Computed values

HCl on the Al-terminated (110) surface of D0₂₃ ZrAl3 by rev-vdW-DF2 → Cl–H bond distance in the adsorbate 1.32 Å